r²SCAN+SOC run on ZrWO4 [I41/amd], neutral Zr interstitial, 24-atom cell, from the pure elements (remark: doubtful: it includes the strain energy of another functional's geometry) finished: formation enthalpy = 0.14 eV
r²SCAN+D3(BJ)+SOC run on YGa2Sb [P4/mmm], neutral H interstitial, 32-atom cell finished: mean density of states in a window of roughly ±0.4 eV centred on EF = 0.339 states/eV per atom
HSE06 run on orthorhombic Co3 Ni1 Si2 [Pmn2₁, #31], Pd-on-Co substitution (Pd(Co)) (site 2 of 3), sublattice concentration 1/12 (remark: doubtful: it includes the strain energy of another functional's geometry) finished: ΔE_sub = -0.33 eV
r²SCAN run on tetragonal Cu1 Ni1 Si2 Y1 [I4̄m2, #119], neutral Si vacancy (V(Si)), calculated in a cell of 25 atoms finished: average outward relaxation of the first-neighbor shell around the defect = -0.045 Å, maximum host-atom displacement Δr_max = 0.205 Å
HSE06 run on rhombohedral Bi2 Cs1 Cu1 K4 [R3̄m, #166] finished: enthalpy of mixing ΔH_mix from the R3̄m end members Cs₅CuBi₂ and K₅CuBi₂ = -6.949 meV/atom
PBEsol run on Ba5AuAg4 [P4/mmm], neutral Ba-on-Au antisite, 40-atom cell, from the pure elements finished: formation enthalpy = 2.09 eV
rev-vdW-DF2 run on trigonal Pd12 Ti1 Zr3 [P3̄m1, #164] (remark: doubtful: it includes the strain energy of another functional's geometry) finished: heat of formation = -0.79 eV atom⁻¹
PBEsol run on RhNiCu2 [R-3m], (11-20) surface, 5.1 Å film finished: electron work function = 4.65 eV